| Crystal | Symmetry | Case | Theory | Remark | ΔHf [eV/atom] | experimental value |
|---|---|---|---|---|---|---|
| IrRh4Al5 | #83 | - | r²SCAN | doubtful: it includes the strain energy of another functional's geometry | -1.15 | - |
| Mo3NbS8 | #187 | - | GGA-PBEsol | doubtful: it includes the strain energy of another functional's geometry | -1.01 | - |
| Sn3Si | #156 | - | GGA-PBEsol | - | 0.12 | - |
| Ga2AlBN4 | #6 | - | SevenNet-l3i5 (machine-learned potential) | - | -0.72 | - |
| SnGe2SiO8 | C2/m | - | MS2 | - | -2.04 | - |
| Rh5B4 | #194 | - | GGA-PBE | doubtful: it includes the strain energy of another functional's geometry | -0.33 | - |
| NbMoSe2Te2 | #156 | - | rev-vdW-DF2 | - | -0.54 | - |
| trirutile-type NiTa2O6 | - | in the ferromagnetic phase | DFT-LDA | - | -2.69 | - |
| LuZrPt4 | #216 | - | GGA-PBEsol | - | -0.96 | - |
| Nb2WRuO8 | #35 | - | GGA-PBE | - | -2.13 | - |
| Sn3S4Se2 | #164 | - | GGA-PBE | doubtful: it includes the strain energy of another functional's geometry | -0.28 | - |
| Cs2CdTe2O6 | R-3m | - | GGA-PBEsol | - | -1.38 | - |
| WC-type VC | - | - | PET-OMat-S (machine-learned potential) | - | -0.23 | VC (Fm-3m): formation enthalpy = -100.83 kJ/mol (298 K) |
| Fe3CoPt3Ni5 | #25 | - | DFT-LDA | doubtful: it includes the strain energy of another functional's geometry | -0.06 | - |
| La2ScTiO6 | #123 | - | GGA-PBEsol | - | -3.37 | - |
| CoVC2 | #62 | - | GGA-PBE | - | 0.24 | - |